Computed values

r²SCAN predicts that MnCu2SiS4 (I-42m) (absolute temperature 300 K) has a lattice thermal conductivity within one 100 nm grain (a) of 2.7 W/(m K), a lattice thermal conductivity within one 100 nm grain (b) of 2.7 W/(m K) and a lattice thermal conductivity within one 100 nm grain (c) of 2.4 W/(m K).
r²SCAN gives Ag2CaO4 (I4_1/a) (absolute temperature 600 K) a lattice thermal conductivity within one 100 nm grain (a) of 3.8 W/(m K), a lattice thermal conductivity within one 100 nm grain (b) of 3.8 W/(m K) and a lattice thermal conductivity within one 100 nm grain (c) of 4.6 W/(m K).
r²SCAN predicts that Mg4CuO5 (C2/m) (absolute temperature 300 K) has a lattice thermal conductivity within one 100 nm grain (a) of 6.5 W/(m K), a lattice thermal conductivity within one 100 nm grain (b) of 9.8 W/(m K) and a lattice thermal conductivity within one 100 nm grain (c) of 11 W/(m K).
r2SCAN+rVV10 predicts that Ni2P2Se3S3 (P1) (absolute temperature 600 K) has a lattice thermal conductivity within one 100 nm grain (a) of 3.2 W/(m K), a lattice thermal conductivity within one 100 nm grain (b) of 3.1 W/(m K) and a lattice thermal conductivity within one 100 nm grain (c) of 0.73 W/(m K).
r2SCAN+U gives MnCrF4 (P21/c) (at 300 K) a lattice thermal conductivity within one 100 nm grain (a) of 4.0 W/(m K), a lattice thermal conductivity within one 100 nm grain (b) of 2.6 W/(m K) and a lattice thermal conductivity within one 100 nm grain (c) of 2.3 W/(m K).
r²SCAN gives PtSr3O6 (R-3) (absolute temperature 600 K) a lattice thermal conductivity within one 100 nm grain (a) of 2.1 W/(m K), a lattice thermal conductivity within one 100 nm grain (b) of 2.1 W/(m K) and a lattice thermal conductivity within one 100 nm grain (c) of 1.6 W/(m K).
r2SCAN+rVV10 predicts that TaSe3 (P2_1/m) (absolute temperature 300 K) (remark: metallic, and in good metals electrons carry most of the heat; the lattice part leaves out scattering by electrons, so may be too high) has a lattice thermal conductivity within one 100 nm grain (a) of 1.3 W/(m K), a lattice thermal conductivity within one 100 nm grain (b) of 7.8 W/(m K) and a lattice thermal conductivity within one 100 nm grain (c) of 1.3 W/(m K).
r²SCAN gives Ti4Ba2O9F2 (C2/m) (absolute temperature 300 K) a lattice thermal conductivity within one 100 nm grain (a) of 2.1 W/(m K), a lattice thermal conductivity within one 100 nm grain (b) of 3.6 W/(m K) and a lattice thermal conductivity within one 100 nm grain (c) of 2.0 W/(m K).
r2SCAN+rVV10 gives InCdAgSe3 (Cm) (absolute temperature 300 K) a lattice thermal conductivity within one 100 nm grain (a) of 0.55 W/(m K), a lattice thermal conductivity within one 100 nm grain (b) of 0.92 W/(m K) and a lattice thermal conductivity within one 100 nm grain (c) of 0.53 W/(m K).
r²SCAN gives Nd3Si2O8Cl (C2/c) (absolute temperature 300 K) a lattice thermal conductivity within one 100 nm grain (a) of 1.3 W/(m K), a lattice thermal conductivity within one 100 nm grain (b) of 1.4 W/(m K) and a lattice thermal conductivity within one 100 nm grain (c) of 1.7 W/(m K).
r²SCAN gives protoenstatite (MgSiO3) (absolute temperature 600 K) a lattice thermal conductivity within one 100 nm grain (a) of 2.1 W/(m K), a lattice thermal conductivity within one 100 nm grain (b) of 2.1 W/(m K) and a lattice thermal conductivity within one 100 nm grain (c) of 4.7 W/(m K).
r2SCAN+U predicts that Ta2MnZn2O8 (C2/c) (absolute temperature 600 K) has a lattice thermal conductivity within one 100 nm grain (a) of 1.5 W/(m K), a lattice thermal conductivity within one 100 nm grain (b) of 1.9 W/(m K) and a lattice thermal conductivity within one 100 nm grain (c) of 2.5 W/(m K).
r²SCAN gives GaSO4F (P-1) (absolute temperature 600 K) a lattice thermal conductivity within one 100 nm grain (a) of 2.3 W/(m K), a lattice thermal conductivity within one 100 nm grain (b) of 1.8 W/(m K) and a lattice thermal conductivity within one 100 nm grain (c) of 2.0 W/(m K).
r2SCAN+rVV10 gives ThCaK2Se4 (P2/m) (absolute temperature 600 K) a lattice thermal conductivity within one 100 nm grain (a) of 1.0 W/(m K), a lattice thermal conductivity within one 100 nm grain (b) of 1.6 W/(m K) and a lattice thermal conductivity within one 100 nm grain (c) of 0.76 W/(m K).
r²SCAN predicts that Sc3LaS6 (P2_1/m) (absolute temperature 300 K) has a lattice thermal conductivity within one 100 nm grain (a) of 1.5 W/(m K), a lattice thermal conductivity within one 100 nm grain (b) of 3.4 W/(m K) and a lattice thermal conductivity within one 100 nm grain (c) of 2.0 W/(m K).
r2SCAN+rVV10 gives K2PdBrCl3 (Amm2) (at 300 K) a lattice thermal conductivity within one 100 nm grain (a) of 0.57 W/(m K), a lattice thermal conductivity within one 100 nm grain (b) of 0.71 W/(m K) and a lattice thermal conductivity within one 100 nm grain (c) of 0.66 W/(m K).
r²SCAN predicts that NiFeZr2Sb2 (R3m) (absolute temperature 600 K) has a lattice thermal conductivity within one 100 nm grain (a) of 6.0 W/(m K), a lattice thermal conductivity within one 100 nm grain (b) of 6.0 W/(m K) and a lattice thermal conductivity within one 100 nm grain (c) of 6.1 W/(m K).
r²SCAN gives calcium ferrite-type MgAl2O4 (Pnma) (at 600 K) a lattice thermal conductivity within one 100 nm grain (a) of 3.2 W/(m K), a lattice thermal conductivity within one 100 nm grain (b) of 8.0 W/(m K) and a lattice thermal conductivity within one 100 nm grain (c) of 3.6 W/(m K).
r2SCAN+U predicts that FeSeO4F (C2/c) (absolute temperature 600 K) has a lattice thermal conductivity within one 100 nm grain (a) of 2.2 W/(m K), a lattice thermal conductivity within one 100 nm grain (b) of 1.1 W/(m K) and a lattice thermal conductivity within one 100 nm grain (c) of 2.2 W/(m K).
r2SCAN+rVV10 gives La2LiRbSe4 (Cmcm) (absolute temperature 600 K) a lattice thermal conductivity within one 100 nm grain (a) of 1.1 W/(m K), a lattice thermal conductivity within one 100 nm grain (b) of 0.59 W/(m K) and a lattice thermal conductivity within one 100 nm grain (c) of 0.66 W/(m K).
r2SCAN+rVV10 gives ZnNa2Br4 (Pnma) (absolute temperature 300 K) a lattice thermal conductivity within one 100 nm grain (a) of 0.47 W/(m K), a lattice thermal conductivity within one 100 nm grain (b) of 0.60 W/(m K) and a lattice thermal conductivity within one 100 nm grain (c) of 0.83 W/(m K).
r²SCAN predicts that Ac2SrH4S2 (I4/mmm) (absolute temperature 600 K) has a lattice thermal conductivity within one 100 nm grain (a) of 3.1 W/(m K), a lattice thermal conductivity within one 100 nm grain (b) of 3.1 W/(m K) and a lattice thermal conductivity within one 100 nm grain (c) of 1.4 W/(m K).
r2SCAN+U gives Fe4Sr2Ba2O11 (Cmmm) (absolute temperature 600 K) (remark: metallic, and in good metals electrons carry most of the heat; the lattice part leaves out scattering by electrons, so may be too high) a lattice thermal conductivity within one 100 nm grain (a) of 1.8 W/(m K), a lattice thermal conductivity within one 100 nm grain (b) of 1.6 W/(m K) and a lattice thermal conductivity within one 100 nm grain (c) of 2.3 W/(m K).
r²SCAN predicts that VBaTeO6 (P-31c) (absolute temperature 300 K) has a lattice thermal conductivity within one 100 nm grain (a) of 3.6 W/(m K), a lattice thermal conductivity within one 100 nm grain (b) of 3.6 W/(m K) and a lattice thermal conductivity within one 100 nm grain (c) of 1.8 W/(m K).
r²SCAN predicts that ScLiO2 (I4_1/amd) (absolute temperature 300 K) has a lattice thermal conductivity within one 100 nm grain (a) of 4.0 W/(m K), a lattice thermal conductivity within one 100 nm grain (b) of 4.0 W/(m K) and a lattice thermal conductivity within one 100 nm grain (c) of 3.6 W/(m K).
r²SCAN predicts that AlInTeO6 (P-31c) (absolute temperature 300 K) has a lattice thermal conductivity within one 100 nm grain (a) of 9.1 W/(m K), a lattice thermal conductivity within one 100 nm grain (b) of 9.1 W/(m K) and a lattice thermal conductivity within one 100 nm grain (c) of 7.9 W/(m K).
r2SCAN+U predicts that Pt2CoO6 (P-31m) (absolute temperature 300 K) (remark: metallic, and in good metals electrons carry most of the heat; the lattice part leaves out scattering by electrons, so may be too high) has a lattice thermal conductivity within one 100 nm grain (a) of 16 W/(m K), a lattice thermal conductivity within one 100 nm grain (b) of 16 W/(m K) and a lattice thermal conductivity within one 100 nm grain (c) of 5.6 W/(m K).
r²SCAN gives Li2O2 (P-6m2) (absolute temperature 300 K) a lattice thermal conductivity within one 100 nm grain (a) of 4.6 W/(m K), a lattice thermal conductivity within one 100 nm grain (b) of 4.6 W/(m K) and a lattice thermal conductivity within one 100 nm grain (c) of 8.2 W/(m K).
r²SCAN predicts that Ti2Al2BaO8 (P-3) (absolute temperature 300 K) has a lattice thermal conductivity within one 100 nm grain (a) of 3.6 W/(m K), a lattice thermal conductivity within one 100 nm grain (b) of 3.6 W/(m K) and a lattice thermal conductivity within one 100 nm grain (c) of 1.8 W/(m K).
r2SCAN+rVV10 predicts that HoTlSe2 (R-3m) (absolute temperature 600 K) has a lattice thermal conductivity within one 100 nm grain (a) of 0.72 W/(m K), a lattice thermal conductivity within one 100 nm grain (b) of 0.72 W/(m K) and a lattice thermal conductivity within one 100 nm grain (c) of 0.48 W/(m K).
r2SCAN+rVV10 predicts that P2S7 (P-1) (absolute temperature 300 K) has a lattice thermal conductivity within one 100 nm grain (a) of 0.91 W/(m K), a lattice thermal conductivity within one 100 nm grain (b) of 1.1 W/(m K) and a lattice thermal conductivity within one 100 nm grain (c) of 1.3 W/(m K).
r2SCAN+rVV10 predicts that ScPSe2S2 (P-1) (absolute temperature 300 K) has a lattice thermal conductivity within one 100 nm grain (a) of 2.5 W/(m K), a lattice thermal conductivity within one 100 nm grain (b) of 1.7 W/(m K) and a lattice thermal conductivity within one 100 nm grain (c) of 0.59 W/(m K).